Simulation summary

chalcopyrite copper aluminum ditelluride
functional: HSE06 hybrid DFT
calculated least direct gap: 2.26 eV
calculated band gap with spin-orbit coupling: 2.04 eV
experiment: band gap = 2.06 eV (chalcopyrite, 300 K), band gap = 2.06 eV (approximate)

TiO2 (titanium dioxide) (space group P-1, triclinic), (101) face
functional: r2SCAN meta-GGA
surface energy: 0.5 J/m²
experiment: TiO2 (rutile, P42/mnm): mean surface energy = 2.2 J/m² (surface enthalpy)

ZnMn4C2 (space group Pnma, orthorhombic), (301) face
functional: r2SCAN meta-GGA
surface energy: 1.8 J/m²

HgIn2SnS6 (space group I41/amd)
functional: r²SCAN+rVV10
net moment: 0.0 μB per atom

Ni4Si3B (space group Pm, monoclinic)
functional: r2SCAN meta-GGA
density: 6.23 g/cm³
energy above competing phases: 114 meV/atom
states at Fermi level: 0.24 per eV per atom

LiNi16IrO18 (space group Cm)
functional: r²SCAN+U
shear modulus: 97 GPa
Young's modulus: 251 GPa

PtSb2P6O22 (space group R-3, rhombohedral)
functional: G0W0 from r²SCAN
calculated band gap by G0W0: 3.82 eV

WTa7Si16 (space group F222, orthorhombic), (102) face
functional: r2SCAN meta-GGA
surface energy: 2.1 J/m²